- Li2CoNiO4 (space group I-4m2): GGA-PBEsol electronic DOS in a window of about ±0.4 eV centered on the Fermi energy 0.539 states/eV per atom, spin polarization P close to the Fermi level -31.01 %, energy difference with respect to the Imma (form 1) structure 71.86 meV per atom
- La3FeAl2O9 (space group P4/mmm): PW91 electronic DOS in a window of about ±0.4 eV centered on the Fermi energy 0.185 states/eV per atom, spin polarization P close to the Fermi level -59.72 %
- monoclinic C1 Ge7 (space group C2/m, monoclinic), +0.75% biaxial strain parallel to (001): GFN1-xTB (tight binding) electronic DOS in a window of about ±0.4 eV centered on the Fermi energy 0.105 states/eV per atom, E(ε) − E(0) 1.092 meV per atom, half-trace of the in-plane stress tensor (compression negative) 1.080 GPa
- monoclinic Au10 Bi1 In1 (space group C2, monoclinic), -0.5% biaxial strain parallel to (100): GGA-PBE electronic DOS in a window of about ±0.4 eV centered on the Fermi energy 0.293 states/eV per atom, E(ε) − E(0) 0.373 meV per atom, half-trace of the in-plane stress tensor (compression negative) -0.718 GPa
- hexagonal Mo2 Si3 Zr3 (space group P63/mcm, hexagonal), using the Zr3Ti2Si3 cell parameters: GGA-PBEsol electronic DOS in a window of about ±0.4 eV centered on the Fermi energy 0.584 states/eV per atom
- trigonal N2 Ta1 W1 (space group P3m1, trigonal), using the MoWN2 cell parameters: r²SCAN electronic DOS in a window of about ±0.4 eV centered on the Fermi energy 0.348 states/eV per atom
- FePO4 (space group Cmcm): GGA-PBE (remark: doubtful: the average over energy may be far from the value at the Fermi level itself, and can even change the other way) electronic DOS in a window of about ±0.4 eV centered on the Fermi energy 0.225 states/eV per atom, spin polarization P close to the Fermi level -16.05 %
- tetragonal Cl1 Mg1 P1 V1 (space group P4/mmm, tetragonal), -2.25% biaxial strain parallel to (001): r²SCAN+rVV10 (remark: doubtful) electronic DOS in a window of about ±0.4 eV centered on the Fermi energy 0.345 states/eV per atom
- hexagonal S3 Te1 W1 Zr1 (space group P-6m2, hexagonal): LDA (remark: doubtful) electronic DOS in a window of about ±0.4 eV centered on the Fermi energy 0.334 states/eV per atom
- tetragonal Hf1 Nb3 S8 (space group P4/mmm, tetragonal), under an applied pressure of 5 GPa: GGA-PBEsol (remark: doubtful) electronic DOS in a window of about ±0.4 eV centered on the Fermi energy 0.980 states/eV per atom
- Ga3P2Sb (space group P2/m), on the lattice of Ga3As2Sb: r²SCAN electronic DOS in a window of about ±0.4 eV centered on the Fermi energy 0.465 states/eV per atom
- hexagonal Hf3 Si1 Ta2 (space group P63/mmc, hexagonal): MS2 electronic DOS in a window of about ±0.4 eV centered on the Fermi energy 0.802 states/eV per atom
- orthorhombic Co3 Ni1 Si8 (space group Cmmm, orthorhombic), -1% strain applied along the [010] axis: LDA electronic DOS in a window of about ±0.4 eV centered on the Fermi energy 0.262 states/eV per atom
- Mn2Pt2GaBi (space group R3m), spins alternating (10-10) planes: GGA-PBEsol electronic DOS in a window of about ±0.4 eV centered on the Fermi energy 0.548 states/eV per atom, maximum local spin moment 4.112 μ_B, energy relative to the FM-initialized state 25.49 meV per Mn atom
- trigonal Mo1 S1 Te1 (space group P3m1, trigonal), +2.4% biaxial strain parallel to (0001): LDA electronic DOS in a window of about ±0.4 eV centered on the Fermi energy 0.116 states/eV per atom
- trigonal Mo1 S4 Se4 Sn2 Zr1 (space group P3m1, trigonal): LAK electronic DOS in a window of about ±0.4 eV centered on the Fermi energy 0.329 states/eV per atom